formula & system & method & remark & result \\
\hline
reaction of Si(OH)$_{3}$-OPO(OH)$_{2}$ (phosphosilicate glass model cluster) with H$_{3}$PO$_{4}$ in water to break the Si–O bond & associative attack at 1 molar etchant, with 3 more water molecules included explicitly & r2SCAN-D4/SMD//B3LYP-D4 & this method missed its lab check & Gibbs free energy barrier at 25 °C (largest rise from the reactants or any preceding minimum) 33.1 kJ/mol; log₁₀(k$_{TST}$/s⁻¹) per bond (25 °C, [etchant] = 1 M) 7.0 \\
Hf–O bond-breaking reaction between OH⁻ and HfF$_{3}$-OSi(OH)$_{3}$ (hafnium silicate in the cluster approximation) under aqueous conditions & explicit solvation by 3 extra waters, 1 molar etchant, hydrolytic mechanism & PBE0-D3(BJ)/SMD//B3LYP-D4 & this method missed its lab check; rough, as its top isn't a saddle; the metal has fewer neighbors than in many solids, so may react far more easily than its film; the metal may hold too few waters; ωB97M-V's barriers on metals are below measured ones; forms with a further bridge, which can be much lower, were left out & Gibbs free energy barrier at 25 °C (largest rise from the reactants or any preceding minimum) 48.0 kJ/mol; log₁₀(k$_{TST}$/s⁻¹) per bond (25 °C, [etchant] = 1 M) 4.4 \\
the aqueous oxidation of the Ge-H bond of GeH(GeH3)F-H (a cluster model of germanium) by peracetic acid & 3 further explicit waters, etchant at 1 mol/L, an alternative to the lowest path found, one-step oxidation & ωB97M-V/SMD//B3LYP-D4 & this method missed its lab check; probably too high, as this functional overestimates saddles with a long O-O bond; ωB97M-V's barriers for Ge and SiGe are far above those from measured etch rates & Gibbs free energy barrier at 25 °C (largest rise from the reactants or any preceding minimum) 139.4 kJ/mol \\
aqueous cleavage of the Sn-O bond of Sn(OH)3-OSn(OH)2CH3 (a cluster model of a tin-oxo resist) by acid hydrolysis with H3O⁺ & explicit solvation by 3 extra waters, 1 molar etchant, hydrolytic mechanism & PBE0-D3(BJ)/SMD//B3LYP-D4 & this method missed its lab check; the metal has fewer neighbors than in many solids, so may react far more easily than its film; the metal may hold too few waters; ωB97M-V's barriers on metals are below measured ones; forms with a further bridge, which can be much lower, were left out & Gibbs free energy barrier at 25 °C (largest rise from the reactants or any preceding minimum) 49.7 kJ/mol; log₁₀(k$_{TST}$/s⁻¹) per bond (25 °C, [etchant] = 1 M) 4.1 \\
aq. HO$_{2}$⁻ oxidation of Ge(SiH$_{3}$)$_{2}$F-SiH$_{3}$ (Ge-Si bond, cluster model for SiGe) & 1 M etchant, +3 explicit H2O, multi-step oxidation & PBE0-D3(BJ)/SMD//B3LYP-D4 & this method missed its lab check; ωB97M-V's barriers for Ge and SiGe are far above those from measured etch rates & Gibbs energy of activation at 25 °C taken as the largest increase from the reactants or any preceding minimum on or off the reaction path 35.4 kJ/mol; log₁₀(k$_{TST}$/s⁻¹) per bond (25 °C, [etchant] = 1 M) 6.6 \\
aqueous cleavage of the Si-O bond of Si(OSiH3)2(SiH3)-OSiH3 (a cluster model of silicon's native oxide) by water (helped by H3PO4) & with 3 extra explicit water molecules and 1 M etchant, via an associative route other than the lowest route identified & ωB97M-V/C-PCM//B3LYP-D4 & this method missed its lab check & Gibbs free energy barrier at 25 °C (largest rise from the reactants or any preceding minimum) 103.8 kJ/mol \\
the aqueous cleavage of the Si-O bond of Si(OSi(OH)3)F2-OSi(OH)3 (a cluster model of SiO2) by water & 3 further explicit waters, in pure water, associative path & PBE0-D3(BJ)/SMD//B3LYP-D4 & this method missed its lab check & Gibbs free energy barrier at 25 °C (largest rise from the reactants or any preceding minimum) 43.9 kJ/mol; log10 of the pseudo-first-order Eyring rate constant per bond in s⁻¹ at 25 °C in pure water 5.1 \\
aqueous cleavage of the Si-O bond of Si(OCH3)2(CH2OC(O)(C(CH3)(=CH2)))-OCH3 by acid hydrolysis with H3O⁺ & associative attack at 1 molar etchant, with 3 more water molecules included explicitly & ωB97M-V/SMD//B3LYP-D4 & this method missed its lab check; probably too high, as the hydronium must stay beside the bond & Gibbs free energy barrier at 25 °C (largest rise from the reactants or any preceding minimum) 63.3 kJ/mol; log₁₀(k$_{TST}$/s⁻¹) per bond (25 °C, [etchant] = 1 M) 1.7; log10 of the dilute-limit bimolecular TST rate constant per bond in M⁻¹ s⁻¹ at 25 °C 1.7 \\